DFT results

[MACE-MPA-0 (machine-learned potential)] Ba3Hf2SnO9 (P4/mmm, no. 123) (remark: without LO-TO splitting): highest-frequency Γ mode without LO–TO splitting = 706 cm^-1